First-principles data

MACE-MPA-0+D3(BJ) (machine-learned potential) gives Ag replacing Bi (site 2 of 3) in nevskite (BiSe) (P-3m1) (1/18 substitution) a substitutional energy of 0.78 eV.

MACE-MPA-0 (machine-learned potential) predicts that Br replacing Cl in PbFCl-type CaHCl (P4/nmm) (1/16 substitution) has a substitutional energy of 0.52 eV.

r2SCAN meta-GGA predicts that O substituting for N (site 1 of 5) in Hf3TiN4 (C2/m) (1 in 24) has a substitutional energy of -1.19 eV.

r2SCAN meta-GGA predicts that Al replacing Co in full-Heusler Co2FeSi (1/16 substitution) has a substitutional energy of 1.83 eV.

HSE06+D3(BJ) predicts that Sn replacing Hf (site 2 of 2) in Hf4ZrS10 (hafnium zirconium sulfide) (P-3m1) (1/12 substitution) (remark: doubtful: it includes the strain energy of another functional's geometry) has a substitutional energy of 4.33 eV.

r2SCAN meta-GGA predicts that Pb replacing Ge (site 1 of 2) in Pd2Ge (palladium germanide) (P31m) (1/9 substitution) has a substitutional energy of 1.57 eV.

PET-MAD-S 1.6 (machine-learned potential) gives Al replacing Zn (site 4 of 4) in Cd2Zn4SSe5 (Cm) (1/12 substitution) a substitutional energy of -0.08 eV.

r²SCAN+SOC gives substitutional Hg in hcp Al (P6_3/mmc) (1/48 substitution) (remark: doubtful: it includes the strain energy of another functional's geometry) a substitutional energy of 0.78 eV.

SCAN+rVV10 gives Hf replacing Ti in Ti-Ni compound TiNi7 (Fm-3m) (1/4 substitution) (remark: doubtful: it includes the strain energy of another functional's geometry) a substitutional energy of 0.07 eV.

BLYP+D3 gives Pb replacing Si in RbAu3Si (rubidium gold silicide) (R3) (1/7 substitution) (remark: doubtful: it includes the strain energy of another functional's geometry) a substitutional energy of 1.51 eV.

PET-OMat-S (machine-learned potential) gives Sb replacing Te (site 1 of 2) in Zn3SSeTe (Pm) (1/4 substitution) a substitutional energy of 1.45 eV.

r²SCAN+SOC predicts that Ge replacing Sn (site 2 of 3) in Ca-Ag-Zn-Sn compound Ca2AgZn3Sn4 (C222) (1/12 substitution) (remark: doubtful: it includes the strain energy of another functional's geometry) has a substitutional energy of 0.05 eV.

BLYP predicts that S substituting for Sb in Ga4GeSb2Se (I-42m) (1 in 10) (remark: doubtful: it includes the strain energy of another functional's geometry) has a substitutional energy of -0.78 eV.

r²SCAN+D4 predicts that Te substituting for N in Al6C3N2 (R-3m) (1 in 8) has a substitutional energy of 6.50 eV.

BEEF-vdW gives I replacing Te in Ir2AuTe4 (iridium gold telluride) (Fd-3m) (1/32 substitution) (remark: doubtful: it includes the strain energy of another functional's geometry) a substitutional energy of 0.39 eV.

r2SCAN meta-GGA gives Fe replacing Li (site 1 of 2) in Föppl-structure LiO (1/36 substitution) a substitutional energy of 3.02 eV.